{"compound": "*CH3CHC(O)CHC + *O → *CH3CC(O)CHC + *OH on Ru(0001)", "method": "optB88-vdW//rev-vdW-DF2", "remark": "not checked against measurements", "Δ_rE for separately adsorbed species [eV]": 0.99}